{"formula": "a shorted capacitor of polar (Pca21) Hf0.5Zr0.5O2 (001) between N-ended TiN(111) electrodes", "case": "8 cation planes thick, ordered alloy, rock-salt TiN strained to fit the film, abrupt single-domain model, polarization counted from cubic fluorite, with 1/2 O removed for each outermost cation at its top interface, polarized toward the top interface", "xc": "LDA on r²SCAN+rVV10 geometries", "remark": "not checked against measurements; an electrode reconstructed", "out-of-plane electric field in the film (negative when opposite to the polarization) [MV/cm]": 1.1}
{"formula": "shorted capacitor of monoclinic (P21/c) Hf0.5Zr0.5O2 (001) between RuAl(110) electrodes", "case": "8 cation planes thick, ordered alloy, clamped to the polar phase's lattice, twofold axis a along the polar phase's long axis, CsCl-type RuAl strained to fit the film, abrupt single-domain model", "xc": "LDA on r²SCAN+rVV10 geometries", "remark": "not checked against measurements", "magnitude of the out-of-plane electric field in the film [MV/cm]": 0.0}
{"formula": "a shorted capacitor of wurtzite Al0.67Sc0.33N (0001) between Mo(110) electrodes", "case": "8 cation planes thick, ordered alloy with zigzag chains of the rarer cation, bcc Mo strained to fit the film, abrupt single-domain model, with 1/3 H added for each outermost cation at its top interface, polarized toward the top interface", "xc": "RPBE on r²SCAN+rVV10 geometries", "remark": "not checked against measurements", "out-of-plane electric field in the film (negative when opposite to the polarization) [MV/cm]": 1.7}
{"formula": "a shorted capacitor of polar (Pca21) ZrO2 (001) between W(110) electrodes", "case": "8 cation planes thick, bcc W strained to fit the film, abrupt single-domain model, polarization counted from cubic fluorite, with 1/2 O removed and 1/2 N added for each outermost cation at its top interface, polarized away from the top interface", "xc": "PBEsol on r²SCAN+rVV10 geometries", "remark": "not checked against measurements", "out-of-plane electric field in the film (negative when opposite to the polarization) [MV/cm]": 2.3}